| Crystal | Symmetry | System | Method | Remark | Result |
|---|---|---|---|---|---|
| tetragonal SrMgPd$_2$Ga intermetallic | I$\bar{4}$m2 | (100) slab, 4.2 Å thick layer | r2SCAN+SOC | doubtful | density of states within about 0.2 eV of the Fermi energy 0.447 states/eV per atom |
| hexagonal LiNbTe$_2$ (lithium niobium telluride) | P6$_3$/mmc | neutral Li on the Nb site (LiNb), periodic cell with 32 atoms | HSE06 | - | theoretical HOMO-LUMO gap 0.000 eV |